Calculated properties

According to HSE06, the tetragonal Hf4RuZn3(110) surface (P4/mmm) (9.2 Å film) (remark: doubtful: it includes the strain energy of another functional's geometry) has a surface energy of 1.94 J m-2. At the PBEsol level, monoclinic SrCa2Cu9 (C2/m) (remark: doubtful: it relaxed to a cell whose proportions differ from the given one's by over 8%) shows an elastic modulus C33 of 145.4 GPa, an elastic modulus C44 of 34.63 GPa, a ν (Hill average) of 0.351, a longitudinal acoustic velocity (polycrystalline average) of 4.320 km s⁻¹, a polycrystalline shear wave velocity of 2.071 km s⁻¹ and a Θ_D (elastic) of 275.6 K. As measured, ThC (Fm-3m) has a formation enthalpy of -29.6 kcal/mol, or -0.6418 eV/atom (single crystal, 298 K). At the r²SCAN+SOC level, NaCl-type thorium(IV) carbide shows a formation enthalpy of -0.50 eV/atom. According to MACE-MPA-0 (machine-learned potential), monoclinic Mn3Ir2Se8 (C2/m) (remark: not the ground state) has a formation enthalpy of -0.36 eV/atom. At the r²SCAN level, a Sc_Pd center in L12 Pd3Sn (1 in 24) shows a substitution energy E_sub of -1.03 eV. At the r²SCAN level, the rhombohedral Ti2Pt3Zn2(0001) surface (R-3m) (19.9 Å film) shows a density of states N(E) averaged over approximately E_F ± 0.2 eV of 0.423 states/eV per atom. At the PBEsol level, a Mn_Te center in orthorhombic tellurium(IV) oxide (TeO2) (P2_12_12_1) (1 in 8) shows a substitution energy E_sub of -0.40 eV. At the PBEsol level, tetragonal HfZr2TiSi4O16 (P-4m2) shows a directionally averaged hole effective mass (harmonic mean) of 2.289 mₑ, a median optical excitation energy of 8.355 eV and an alloy formation enthalpy from the I-4m2 parent compounds ZrTiSi2O8 and HfZrSi2O8 of 3.247 meV per atom.